## β-Ga2O3 [C2/m], W on Ga's site, charge +1, spin 1, on the Ga site with 6 O at a mean 2.00 Å, about C1 symmetry, nucleus: Ga with 6 O at 1.91 to 2.14 Å, 3.16 Å from the atom with the most spin
DD-PBE0 on HSE06 geometries results
remark: the isotropic part lacks core polarization
⁶⁹Ga isotropic hyperfine coupling: 70.9 MHz
⁶⁹Ga anisotropic hyperfine parameter b (A∥ = a + 2b): 1.31 MHz

## α-cristobalite SiO2(101) surface with 4.9 single silanol groups per nm², band of the O-C stretch of CH3 bonded to O (the 3rd highest in wavenumber of 3 such; one mode per cell) at the reacting site before the step O-Hf(OMe)3* + H2S → O-Hf(OMe)2(SH)* + MeOH (earlier: Hf(OMe)4 monomer binds at O-H and loses OMe as MeOH), 1.6 nm² cell
DFT-PBEsol results
remark: not checked against measurements; rough, from few k-points
integrated IR absorption intensity per cell, summed over both in-plane polarisations: 230 km/mol